crystal, symmetry, system, theory, remark, result
MoOBr3(ads) → MoBr3(ads) + O(ads) on the Mo(111) surface, -, -, harmonic transition-state theory on rev-vdW-DF2, "this method missed its lab check on barriers; only an estimate, as no saddle converged; further bonds break past the saddle", "log10 of the forward rate constant in s⁻¹ at 200 °C 11.7; log10 of the forward rate constant in s⁻¹ at 300 °C 11.8; log10 of the forward rate constant in s⁻¹ at 400 °C 11.9; log10 of the site-normalized backward rate constant in s⁻¹ at unit coverages, 300 °C -2.8"
3C-SiC, -, "substitutional Sr on the C site, defect charge of +4", r²SCAN, -, Sr–Si distance to the 4 nearest Si neighbors 2.69 angstrom
polycrystalline L12 Al3Sc interconnect line with a 2 nm nonconducting liner, -, "aspect ratio 2, 295 K, diffuse walls, grain length = line width", LAK + a Boltzmann-Landauer line model, not checked against measurements; some of the line model's inputs missed their lab checks; the grain boundaries' resistance may depend on the cell, R/L (w_trench = 10 nm) 4770 Ω/μm; R/L (w_trench = 15 nm) 1020 Ω/μm; R/L (w_trench = 20 nm) 389 Ω/μm; R/L (w_trench = 50 nm) 27.3 Ω/μm
amorphous InGaZnO_x (In/Ga/Zn molar ratio 1/1/2), -, "O atom (bonded to 2 In and 2 Zn; 3.21 Å from the defect) at an O vacancy holding two H (charge 0; as two H on metals; the missing O was bonded to 2 In and 2 Zn; nearest metals Zn at 1.8 Å, In at 2.2 Å, In at 2.4 Å, Zn at 3.0 Å and Ga at 3.4 Å)", r²SCAN, not checked against measurements; a learned potential made the glass; with the core hole its sign may differ, "O 1s binding energy shift without final-state effects, relative to the O average in the defect-free film 0.07 eV; initial-state chemical shift of the O 1s XPS binding energy from the same atom's defect-free value 0.00 eV"
gaseous GaMe2(NHtBu), -, name: (tert-butylamido)dimethylgallium, PBE0-D3(BJ)//ωB97X-D3(BJ), -, vertical IP 8.08 eV
H12Si108 model of a-Si:H with 10% H, -, "reaction Si-H + HF → Si-F + H2 of one molecule with one Si-H bond, at one 1.49 Å bond picked for a low transition state, with the attacked Si bonded to H at 1.49, H at 1.49, Si at 2.30 and Si at 2.30 Å, and the leaving H to Si at 1.49 Å, the 2nd of 2 such", r²SCAN+rVV10, a learned potential made the glass; the highest of 2 saddles, calculated supercell bandgap at the Γ point in the transition state 1.14 eV
free-standing (011) slab of polar orthorhombic (Pca21) HfO2 with 8 cation layers, -, "c as polar axis, positive polar surface functionalized with OH⁻ and negative one with H⁺, areal density 2 per 37 Å² each", r²SCAN+rVV10, not checked against measurements; it may have no barrier to the lower form; sensitive to the arrangement of H; only metastable; the k-mesh can miss a band edge, "bulk-based EA of the positively polarized surface 1.13 eV; electron affinity χ of the negatively poled surface, referenced to the bulk conduction band minimum 0.42 eV"
pristine Cu(111), -, "reaction EtI → I* + C2H5* (EtI = iodoethane), slab cell with a surface area of 0.88 nm²", optB88-vdW//r²SCAN+rVV10, r2SCAN+rVV10 missed its lab check on barriers, barrier height measured from the adsorbed state 0.33 eV; energy of the transition state with respect to the separated reactants -0.37 eV
the gas-phase dissociation SiHFClBr → SiHFBr + Cl, -, -, PBE0-D3(BJ)//ωB97X-D3(BJ), not checked against measurements, bond dissociation energy D_0 4.70 eV
reaction in which HO2⁻ in water oxidizes the silicon–silicon bond of the Si model cluster Si(OH)3-SiH2OH, -, "reactants plus 3 explicit H2O, etchant conc. 1 M, multistep oxidative route", ωB97M-V/SMD//B3LYP-D4, this method missed its lab check, "reactant-complex free energy at 25 °C, referenced to the free reactants -14.3 kJ mol⁻¹; Gibbs energy at 25 °C of intermediate 1 (bond not yet cleaved) with respect to the infinitely separated reactants -9.5 kJ mol⁻¹; Gibbs energy of the second transition state relative to the separated reactants (Si-O forms and Si-O breaks, 25 °C) 7.1 kJ/mol; free energy of intermediate 2 (an adduct) with respect to the isolated reactants at 25 °C -6.1 kJ mol⁻¹; Gibbs energy of the third transition state relative to the separated reactants (Si-O forms, Si-Si breaks, O-O breaks and H transfer, 25 °C) 12.0 kJ/mol; G_rel of the product complex (25 °C, reference: infinitely separated reactants) -601.3 kJ mol⁻¹"
initially bare bixbyite In2O3(111) surface at an adsorbed HCl coverage of 0.6 nm⁻², -, A = 1.78 nm² per surface cell, r²SCAN+rVV10, -, Bader charge state (average net charge) of newly added Cl attached to 2 In -0.69 e; mean Cl-In bond length for added chlorine bonded to 2 In 2.731 angstrom
Rh, No. 225, "free-standing 0.22 nm thick (111) film, thickness 1 ML, temperature 300 K, current direction [10-1]", PBEsol on rescaled r²SCAN geometries, not checked against measurements, ballistic conductance per unit width 9.62 G₀/nm; ballistic conductance per unit area 3.42 ×10¹⁵ S/m²; per-area ballistic conductance ratio (G/A)/(G/A)_bulk 1.47; conductivity normalised by its bulk value at the same constant τ 1.51; G↑/(G↑ + G↓) in the ballistic limit (↑ = majority spin) 32 %